| formula | system | functional | remark | result |
|---|---|---|---|---|
| m-ZrO<sub>2</sub> (-111) slab in vacuum (P21/c, 3 cation layers) | with 4 H2O taken up on each face per 44 Å² cell | r2SCAN+rVV10 | not checked against measurements; some molecules are loosely bound and turn easily; sensitive to the arrangement of H | average bond length in cation layer 1 from the surface with the higher vacuum level 2.151 Å; average bond length in cation layer 2 from the surface with the higher vacuum level 2.143 Å; average bond length in cation layer 3 from the surface with the higher vacuum level 2.152 Å |
| m-HfO<sub>2</sub> (001) slab in vacuum (P21/c, 3 cation layers) | bare | r2SCAN+rVV10 | not checked against measurements; it may have no barrier to the lower form; only metastable | average bond length in cation layer 1 from the surface with the higher vacuum level 2.055 Å; average bond length in cation layer 2 from the surface with the higher vacuum level 2.115 Å; average bond length in cation layer 3 from the surface with the higher vacuum level 2.051 Å |
| a free-standing (001) film of 4 cation layers cut from monoclinic (P21/c) Hf0.5Zr0.5O2 | Hf and Zr in alternate planes, with 2 × (O replaced by 2 F) on each face per 27 Å² cell | r2SCAN+rVV10 | not checked against measurements | average bond length in cation layer 1 from the surface with the higher vacuum level 2.083 Å; average bond length in cation layer 2 from the surface with the higher vacuum level 2.137 Å; average bond length in cation layer 3 from the surface with the higher vacuum level 2.137 Å; average bond length in cation layer 4 from the surface with the higher vacuum level 2.080 Å |
| freestanding (11-20)-oriented film of wurtzite AlN (P63mc, 10 cation layers thick) | in-plane lattice relaxed, with areas as cut, bare | r2SCAN+rVV10 | not checked against measurements | mean bond length in cation plane 1 from each surface, averaged over both sides 1.807 Å; mean bond length in cation plane 2 from each surface, averaged over both sides 1.885 Å; mean bond length in cation plane 3 from each surface, averaged over both sides 1.896 Å; mean bond length in cation plane 4 from each surface, averaged over both sides 1.890 Å; mean bond length in cation plane 5 from each surface, averaged over both sides 1.890 Å |